Computed values

La<sub>6</sub>In<sub>8</sub>GaGe (I4/m, no. 87)
functional: revPBE
remark: doubtful: it includes the strain energy of another functional's geometry
alloy formation enthalpy from the I4/mcm parent compounds La<sub>3</sub>In<sub>4</sub>Ge and La<sub>3</sub>In<sub>4</sub>Ga: -9.328 meV/atom